First-principles data

We ran rev-vdW-DF2 on Sc3CoNi2 (space group #123) and found that its N(E) within ~0.4 eV of EF is 0.668 states/eV per atom, its spin polarisation of the electronic states near the Fermi level is 1.56 % and its largest local spin magnetic moment μ_spin is 0.376 μB.
When Ir2B (space group #58) is calculated with PET-OMAD-S (machine-learned potential) (remark: without LO-TO splitting), the ω_max(Γ) is 625 cm-1.